Q: What does GGA-PBEsol give for HfGeSi4N8 (space group I-4) (remark: doubtful: the cell and its end members may not have kept one structure)?
A: The excess enthalpy over a mechanical mixture of I-42d GeSi2N4 and I-42d HfSi2N4 is 71.54 meV atom⁻¹.